First-principles data

Within r²SCAN+SOC + Boltzmann transport with a constant relaxation time, Ca$_3$Au$_4$ (space group No. 148) (geometry optimized at the r²SCAN level) (remark: the same calculation in r2SCAN missed its lab check on Hall coefficients for a constant mean free path) is found to have an ordinary R$_H$ at 295 K (H ∥ a, low-field limit, negative if electron-like) of -2.37 ×10⁻¹⁰ m³/C, a low-field ordinary Hall coefficient R$_H$ at 295 K for B ∥ c of -5.19 ×10⁻¹⁰ m³/C and a directionally averaged low-field Hall coefficient R$_0$ at T = 295 K of -3.31 ×10⁻¹⁰ m³/C.
interstitial N at the Σ5(210)[001] STGB in CsCl-type RuAl (0.84 solutes per nm² of boundary) was studied in r²SCAN + Landauer transport (remark: this method missed its lab check on pure metals' clean boundaries; may not be converged), where its added area-specific resistance vs. the undoped boundary equals 0.24 fΩ m², its resistance-area product equals 2.05 fΩ m², its 1 − T̄ (T̄ = mean electron transmission probability) equals 73.2 % and its ballistic Landauer conductance per unit area equals 0.3576 ×10¹⁵ S/m².
Within ωB97M-V//r²SCAN+rVV10, the ligand transfer O* + SOCl2 → O-SOCl* + Cl*, which hands Cl to a top Ti atom (originally bonded to 5 O) on bare anatase TiO2(101) (1.55 nm² cell) (remark: not checked against measurements) is found to have an energy barrier from the adsorbed state of 0.72 eV, an apparent activation barrier relative to the separated reactants of -0.17 eV, an activation barrier in the reverse direction of 1.21 eV and an overall barrier (largest rise from any state to a later one) of 0.72 eV.
SiHCl3 adsorbed on dehydrated surface of amorphous SiO$_2$ bearing strained, exposed Si centers and 1.4 free OH groups per square nanometer (supercell area of 1.45 nm²) was studied in rev-vdW-DF2//r²SCAN+rVV10 (remark: not checked against measurements; one patch of a glass that a learned potential made; the slab has a lower form), where its molecular adsorption energy (negative if bound) equals -0.51 eV.
BH$_3$_ads on ruthenium (10$\bar{1}$1) was studied in optB88-vdW//rev-vdW-DF2 (remark: the same calculation in rev-vdW-DF2 missed its lab check on binding energies), where its Gibbs adsorption energy within the harmonic approximation at 200 °C and 10 Pa equals -1.62 eV, its Gibbs adsorption energy within the harmonic approximation at 300 °C and 10 Pa equals -1.37 eV and its Gibbs adsorption energy within the harmonic approximation at 400 °C and 10 Pa equals -1.12 eV.
hydroxyl-terminated alpha-Al$_2$O$_3$ (0001) (15.3 bridging OH per nm²) at a HCl coverage of 0.7 per nm² (cell area 1.37 nm²) was studied in HSE06//r²SCAN+rVV10, where its ΔE$_{vac}$ vs. the unmodified surface (referenced to the potential deep in the slab) equals 1.11 eV.
N on O's site in amorphous In-Ga-Zn oxide (In:Ga:Zn = 1:2:1) (at an O site originally bonded to Zn at 1.99 Å, In at 2.16 Å, Ga at 2.18 Å, In at 2.23 Å, Fermi level at the conduction band minimum, against ½N2 and ½O2) was studied in HSE06 (relaxed in HSE06) (remark: a learned potential made the glass; not checked against measurements, and a related check on crystals missed; one site in one model), where its energy required to form the defect in charge state +1 equals 6.59 eV, its energy required to form the defect in charge state 0 equals 4.53 eV and its energy required to form the defect in charge state -1 equals 3.90 eV.
Within transition-state theory with Eckart tunneling on ωB97M-V//ωB97X-D3(BJ), the gas-phase abstraction Ta((CH3)3CN)(N(CH3)2)3 + H → Ta((CH3)3CN)(CH3NCH2)(N(CH3)2)2 + H2 (remark: not checked against measurements) is found to have a common logarithm of the limiting high-pressure reaction probability per collision at 100 °C of -3.8, a common logarithm of the limiting high-pressure reaction probability per collision at 200 °C of -3.4, a common logarithm of the limiting high-pressure reaction probability per collision at 300 °C of -3.1 and a common logarithm of the limiting high-pressure reaction probability per collision at 400 °C of -2.8.
Interstitial O next to interstitial O in β-Ga2O3 (space group C2/m) (charge 0, on the O site with 3 Ga at 1.84 to 1.94 Å, atom: O with 3 Ga at 1.84 to 1.90 Å, 2.5 Å from the defect) was studied in HSE06 ΔSCF on r²SCAN geometries (remark: such values missed their lab check), where its ΔE$_B$(O 1s) relative to the same site in the perfect lattice equals -0.48 eV and its ΔE$_B$(O 1s) relative to the perfect-crystal O site average equals -0.71 eV.
Within r²SCAN-D4/SMD//B3LYP-D4, aqueous-phase acidic hydrolysis of the silicon–nitrogen bond by H$_3$O⁺ in silicon nitride modeled as the Si(NH$_2$)(OH)$_2$-NH$_2$ cluster (3 additional explicit H₂O, etchant at 1 mol L⁻¹, associative reaction path) (remark: this method missed its lab check; in ωB97M-V/SMD it lies below a neighboring minimum, so is no barrier from that side) is found to have a ΔG‡(TS2, H transfer) measured from the separated reactants at 25 °C of -20.4 kJ/mol and a ΔG(separated reactants → TS3) at 25 °C with 2 H transfers in TS3 of -21.2 kJ/mol.
a shorted capacitor of polar (Pca21) ZrO2 (001) between N-ended VN(111) electrodes (8 cation planes thick, rock-salt VN strained to fit the film, abrupt single-domain model, polarization counted from cubic fluorite, at the interface that the polarization points toward) was studied in r²SCAN+rVV10 (remark: not checked against measurements; the electrode is strained by up to 5.0%; an electrode reconstructed; the film reconstructed here), where its number of contacts per unit area between film O and electrode V atoms equals 6.3 per nm², its shortest contact distance between film O and electrode V atoms equals 1.92 Å, its average contact length d$_{avg}$ from oxygen in the film to vanadium in the electrode equals 1.96 Å, its number of contacts per unit area between film Zr and electrode N atoms equals 16.3 per nm², its d$_{min}$(Zr_film–N_electrode) equals 2.16 Å and its average contact length d$_{avg}$ from zirconium in the film to nitrogen in the electrode equals 2.42 Å.
Within B3LYP-D4/C-PCM, the fourth transition state in the aqueous cleavage of the Si-O bond of Si(OSiH3)F2-OSiH3 (a cluster model of SiO2) by HF (4 further explicit waters, etchant at 1 mol/L, associative path; at this point: Si-O breaks) is found to have an interatomic distance r(Si-O) for the bond to the departing group of 2.978 Å and an imaginary frequency magnitude of 51 cm-1.
Within RPBE ΔSCF on r²SCAN+rVV10 geometries, an N atom (bonded to 3 H, and to Ti of the surface) of intact adsorbed NH3 on bare TiN (100) substrate (0.86 nm⁻² coverage) (remark: its lab check passed, but had no case like this) is found to have a N 1s core-level binding energy (CLBE, Fermi-level reference, aligned to one measured peak) of 400.67 eV and a N 1s CLS relative to the substrate component of 3.45 eV.
Within r2SCAN, an In dangling bond (back-bonded to two As and one O) near the HfO$_2$/In-terminated InAs(001) interface (0.3 Å into the InAs from interface 1, the upper cation-terminated (001) face of InAs against HfO2, total charge 0, reaction: In• + H2 → In-H + H) (remark: one path at one site in one model; the released atom ends up bonded, not free; an end point may not be fully relaxed; the path dips below its end; not checked against measurements) is found to have an energy of the transition state relative to the final state of 0.15 eV and a reaction energy of 1.15 eV.
Within transition-state theory on RPBE//r²SCAN+rVV10, the reaction Si (adatom) + In (top layer) → Si (top layer) + In (adatom) (an adatom's exchange into the top layer) on clean (110)-oriented InP surface (surface supercell of 1.47 nm²) (remark: not checked against measurements) is found to have a base-10 logarithm of the barrier-crossing rate constant in s⁻¹ at 400 °C of 10.6, a base-10 logarithm of the barrier-crossing rate constant in s⁻¹ at 550 °C of 11.0 and a base-10 logarithm of the barrier-crossing rate constant in s⁻¹ at 700 °C of 11.2.
Within ωB97M-V//ωB97X-D3(BJ), the dissociation of BCl(NH$_2$)$_2$ into B(NH$_2$)$_2$ and Cl in the gas phase (remark: not checked against measurements) is found to have a 0 K bond dissociation energy of 5.40 eV.
the aqueous oxidation of the Si-Si bond of SiH2(OH)-SiH2BH3⁻ (a cluster model of boron-doped silicon) by peracetic acid (stepwise oxidative pathway, 1 M etchant, 3 added explicit waters) was studied in PBE0-D3(BJ)/SMD//B3LYP-D4 (remark: this method missed its lab check), where its overall free-energy barrier ΔG‡ (25 °C, largest climb from the reactants or any earlier minimum) equals 89.9 kJ/mol and its common logarithm of the transition-state theory (TST) rate per bond per second in 1 molar etchant at 25 °C equals -2.9.
zinc and niobium co-doped GaN, hexagonal BN-like polymorph with planarity enforced, 4.17% and 2.08% of cation sites respectively (relaxed lattice parameters and positions (zero stress), one Ga$_{45}$Zn$_2$NbN$_{48}$ SQS, no configurational averaging) was studied in r²SCAN+rVV10, where its ECN(N) equals 3.5 and its average bond length of N equals 1.939 Å.
Within CCSD(T)//ωB97X-D3(BJ), the gas-phase dissociative ionization e⁻ + BMe2(OAc) → BMe(OAc)⁺ + CH3 + 2 e⁻ (remark: not checked against measurements) is found to have a 0 K thermochemical threshold energy of 10.05 eV.
Within RPBE + defect scattering theory, a $\mathrm{Si_{Al}}$ center in niobium trialuminide (space group No. 139) (Al(4d) site in the D0_22 phase) (remark: not checked against measurements; only the initial slope, as a whole at.% may add far less; may not be converged with the cell's size) is found to have an orientationally averaged specific residual resistivity (dilute limit) of 11.4 μΩ cm per at.%.
The reaction Si-Si + H2O → Si-OH + H-Si of one molecule with one Si-Si bond in Si-rich hydrogenated amorphous silicon nitride (a-SiN:H, 13 at.% H, Si$_{52}$N$_{56}$H$_{16}$ supercell) (at one 2.37 Å bond picked for a low product, with the attacked Si bonded to 3 N and 1 Si, and the leaving Si to 3 N and 1 Si at angles of 98°, 98° and 117° to the bond) was studied in transition-state theory on r²SCAN+rVV10 (remark: not checked against measurements; the glass is a bond-switching model; may be several orders of magnitude too high; no tunnelling or back reaction), where its base-10 logarithm of the unimolecular rate constant in s⁻¹ for reaction of the pre-reactive complex at 25 °C equals -15.8 and its log10 per-bond rate (s⁻¹, equilibrated with 1 bar of gas, 25 °C) equals -32.7.
Within HSE06, an N vacancy near the Si$_3$N$_4$/polar-GaN interfaces (1.4 Å into the GaN from interface 1, the Ga face, (0001), of GaN against Si3N4, total charge +1, reaction: the N vacancy + H2 → 2 H on its cations) (remark: one path at one site in one model; not checked against measurements) is found to have an energy of the transition state relative to the final state of 1.96 eV.
an O vacancy holding one H in amorphous In-Ga-Zn oxide (In:Ga:Zn = 4:1:1) was studied in HSE06 (relaxed in HSE06) (remark: a learned potential made the glass; not checked against measurements), where its standard deviation over sites of the reaction energy per H for filling the vacancy from H$_2$ gas, charge state 0 empty and +1 filled, Fermi level at the CBM equals 0.21 eV and its standard deviation over sites of the reaction energy per H for filling the vacancy from H$_2$ gas, charge state +2 empty and +1 filled, Fermi level at the CBM equals 0.45 eV.
the gas-phase dissociative ionization e⁻ + WOCl4(OH2) → WOCl3(OH2) + Cl⁺ + 2 e⁻ was studied in B2GP-PLYP-D3(BJ)//ωB97X-D3(BJ) (remark: not checked against measurements), where its 0 K thermochemical threshold energy equals 15.62 eV.